When AgAl5 in P-1, #2 is calculated with r²SCAN, the elastic stiffness C24 is -11.6 GPa, the elastic stiffness C25 is 0.0 GPa, the elastic stiffness C26 is 0.0 GPa, the elastic stiffness C34 is 1.4 GPa, the elastic stiffness C35 is -1.8 GPa and the elastic stiffness C36 is 0.4 GPa. When FePd6Au2 in C2/m is calculated with r²SCAN, the elastic stiffness C46 is -2.4 GPa. When ScHfIn6 in P4/mmm is calculated with r²SCAN, the elastic stiffness C11 is 110 GPa, the elastic stiffness C12 is 55.2 GPa, the elastic stiffness C13 is 55.2 GPa, the elastic stiffness C33 is 109 GPa, the elastic stiffness C44 is 19.4 GPa and the elastic stiffness C66 is 19.8 GPa. We ran r²SCAN on Ca4Pd4Si3 in C2/c, #15 and found that its elastic stiffness C11 is 134 GPa, its elastic stiffness C12 is 48.4 GPa, its elastic stiffness C13 is 66.4 GPa, its elastic stiffness C22 is 110 GPa, its elastic stiffness C23 is 58.2 GPa and its elastic stiffness C33 is 123 GPa. When Sr3Ni2In3 in C2/m, #12 is calculated with r²SCAN, the elastic stiffness C46 is -2.5 GPa. We ran r²SCAN+rVV10 on C10H10N2NaO4ReS2 in P-1 and found that its elastic stiffness C24 is 0.0 GPa, its elastic stiffness C25 is 1.7 GPa, its elastic stiffness C26 is 1.7 GPa, its elastic stiffness C34 is -1.0 GPa, its elastic stiffness C35 is -1.9 GPa and its elastic stiffness C36 is 1.0 GPa. We ran r²SCAN on Sr3Ga2P4 in C2/c, #15 and found that its elastic stiffness C46 is 2.7 GPa. When Sr14Al8Ge3 in R-3, #148 is calculated with r²SCAN, the elastic stiffness C11 is 52.5 GPa, the elastic stiffness C12 is 18.6 GPa, the elastic stiffness C13 is 19.0 GPa, the elastic stiffness C33 is 61.5 GPa, the elastic stiffness C44 is 22.4 GPa and the elastic stiffness C14 is -2.1 GPa. We ran r²SCAN on Ta2Nb5 in C2/m, #12 and found that its elastic stiffness C46 is -11.0 GPa. When LaAgAl in Imm2, #44 is calculated with r²SCAN, the elastic stiffness C11 is 123 GPa, the elastic stiffness C12 is 39.2 GPa, the elastic stiffness C13 is 44.2 GPa, the elastic stiffness C22 is 93.3 GPa, the elastic stiffness C23 is 47.2 GPa and the elastic stiffness C33 is 88.7 GPa. When YCuGa in Pnma is calculated with r²SCAN, the elastic stiffness C44 is 67.8 GPa, the elastic stiffness C55 is 51.2 GPa and the elastic stiffness C66 is 49.7 GPa. When Mg4AgIn2 in Cmmm, #65 is calculated with r²SCAN, the elastic stiffness C44 is 26.2 GPa, the elastic stiffness C55 is 24.3 GPa and the elastic stiffness C66 is 32.9 GPa.